Task: estimate the PBE result for a (1 0 0) slab of MoReNi4 in C2/m (film 15.3 angstroms in thickness).
Answer: average DOS within approximately ±0.2 eV of the Fermi level 0.909 states/eV per atom

Q: What does PBEsol give for a (0 1 0) slab of InSn in C2/m (film 6.8 angstroms in thickness)?
A: The average DOS within approximately ±0.2 eV of the Fermi level is 0.487 states/eV per atom.

Task: estimate the r²SCAN result for a (0001) slab of Pb3Sn in P63/mmc (film 14.1 angstroms in thickness).
Answer: average DOS within approximately ±0.2 eV of the Fermi level 0.697 states/eV per atom

Q: What does PBE give for the (001) surface of CrB-type SrSi in Cmcm (6.1 Å film)?
A: The average DOS within approximately ±0.2 eV of the Fermi level is 1.081 states/eV per atom.

Q: What does PBE give for a thin (100)-oriented layer of indium bismuthide (~10 Å thick, outermost Bi replaced by As)?
A: The average DOS within approximately ±0.2 eV of the Fermi level is 0.289 states/eV per atom.

Q: What does PBEsol give for a (0 1 0) slab of NbWB2 in Amm2 (film 9.6 angstroms in thickness)?
A: The average DOS within approximately ±0.2 eV of the Fermi level is 0.562 states/eV per atom.

Q: What does LDA give for LiCrRu2 in Fm-3m?
A: The average DOS within approximately ±0.2 eV of the Fermi level is 0.830 states/eV per atom and the average electron speed at the Fermi level is 3.427 10⁵ m/s.

Q: What does rev-vdW-DF2 give for Ti in P6/mmm?
A: The average DOS within approximately ±0.2 eV of the Fermi level is 1.018 states/eV per atom.

Q: What does WC give for a (1 0 0) slab of dinickel boride in I4/mcm (film 7.4 angstroms in thickness)?
A: The average DOS within approximately ±0.2 eV of the Fermi level is 0.695 states/eV per atom.

Q: What does PBEsol give for a (1 0 0) slab of LaOs2Si2 in I4/mmm (film 6.3 angstroms in thickness)?
A: The average DOS within approximately ±0.2 eV of the Fermi level is 0.853 states/eV per atom.

Task: estimate the PBE result for a (010) film of BaSr (about 13 Å thick ({110} on the underlying cubic axes)).
Answer: average DOS within approximately ±0.2 eV of the Fermi level 1.199 states/eV per atom

Task: estimate the PBEsol result for the (100) surface of TiVO4 in Cmmm (9.7 Å film).
Answer: average DOS within approximately ±0.2 eV of the Fermi level 0.347 states/eV per atom, spin polarization near the Fermi level 91.58 % and highest spin moment of any atom 0.975 Bohr magnetons

Q: What does RPBE give for a (0 0 1) slab of Ta6Mo in C2/m (film 21.7 angstroms in thickness)?
A: The average DOS within approximately ±0.2 eV of the Fermi level is 1.067 states/eV per atom.

Q: What does RPBE give for a (0001) slab of 4H-silver (film 11.9 angstroms in thickness)?
A: The average DOS within approximately ±0.2 eV of the Fermi level is 0.294 states/eV per atom.

Task: estimate the PBE result for the (110) surface of CuSnP2 in I-42d (7.9 Å film).
Answer: average DOS within approximately ±0.2 eV of the Fermi level 0.474 states/eV per atom

Q: What does WC give for a (0 1 0) slab of IrPtSi2 in P21/m (film 7.1 angstroms in thickness)?
A: The average DOS within approximately ±0.2 eV of the Fermi level is 0.438 states/eV per atom.

Task: estimate the PBEsol result for a (11-20) slab of AgRu in P-6m2 (film 5.4 angstroms in thickness).
Answer: average DOS within approximately ±0.2 eV of the Fermi level 1.189 states/eV per atom

Q: What does MS2 give for indium in Im-3m?
A: The average DOS within approximately ±0.2 eV of the Fermi level is 0.470 states/eV per atom and the average electron speed at the Fermi level is 15.11 10⁵ m/s.

Q: What does PBE give for a (0 1 0) slab of NbW in Cmmm (film 13.5 angstroms in thickness)?
A: The average DOS within approximately ±0.2 eV of the Fermi level is 0.776 states/eV per atom.

Q: What does PBE give for a (0 1 0) slab of CoPt2Al2 in Imm2 (film 7.4 angstroms in thickness)?
A: The average DOS within approximately ±0.2 eV of the Fermi level is 0.690 states/eV per atom.

Task: estimate the PBE result for a (001) film of NiGe (about 12 Å thick, with Si for the outermost Ge).
Answer: average DOS within approximately ±0.2 eV of the Fermi level 0.428 states/eV per atom

Task: estimate the PBEsol result for the (111) surface of NiSi2 in Fm-3m (12.5 Å film).
Answer: average DOS within approximately ±0.2 eV of the Fermi level 0.316 states/eV per atom

Q: What does PBE+D3(BJ) give for a nanosheet of 1T-tantalum disulfide in P-3m1 (layer count 2)?
A: The average DOS within approximately ±0.2 eV of the Fermi level is 0.492 states/eV per atom.

Task: estimate the PBE result for a (11-20) slab of NbSbF in R3m (film 6.1 angstroms in thickness).
Answer: average DOS within approximately ±0.2 eV of the Fermi level 0.431 states/eV per atom